Crystal  Space group  Functional  G-modulus [GPa]  Elastic modulus [GPa]
SrSn2As2  R-3m  r2SCAN meta-GGA  33  79